| formula | space group | functional | result |
|---|---|---|---|
| strontium gallium nitride Sr₃Ga₃N₅ | P1̄ | r2SCAN+rVV10, without spin-orbit coupling, at 300 K | m*_DOS,e 0.23 m₀; hole DOS mass 2.22 m₀ |
| K2AuBi | Cmcm | r2SCAN+rVV10 | m*_DOS,e 0.47 m₀; hole DOS mass 1.41 m₀; minimum energy separation to the next conduction band for states near the CBM 0.16 eV; lightest principal electron mass 0.19 m₀; m*e along the heaviest axis 0.88 m₀; energy separation between the CBM and the opposite-spin conduction band edge 0.00 eV |